Calculated properties

La2ZnZrO6 in R-3 by MACE-MPA-0 (machine-learned potential) → volume 13.7 Å³ per atom
Li5NCl2 in R-3m, ε_[1-100] = +1.5%, uniaxial by r²SCAN (remark: without LO-TO splitting) → highest zone-center phonon frequency 669 cm⁻¹
NaLiSn4As4 in P2/m, +1.6% biaxial strain in the (001) plane, other dimensions held by GGA-PBE → density of states within about 0.2 eV of the Fermi level 0.346 states/eV per atom, energy relative to the unstrained cell 3.768 meV/atom, mean in-plane stress, positive in tension 1.476 GPa
Ta2NbN3 in P-6 by GGA-PBEsol → lattice constant a 5.188 Å, lattice constant c 2.896 Å, density 12.22 g/cm³, mean distance to the nearest neighbour 2.074 Å
La2TiScO6 in P4/mmm by SevenNet-0 (machine-learned potential) → lowest optical phonon at the zone centre (negative if imaginary) -212.3 cm⁻¹
InAlGaN3 in Cm by GGA-PBE → volume 12.7 Å³ per atom
α-cristobalite SiO2 by PBE+D3 → energy relative to the P3221 structure 11.28 meV/atom
YAlN2 in R-3m by WC → mean electron effective mass 0.31 electron masses